## NbTaNa2O6 (Fm-3m, cubic), P = 12 GPa
WC results
remark: doubtful: it includes the strain energy of another functional's geometry
enthalpy relative to the Pmm2 phase: 1.69 meV per atom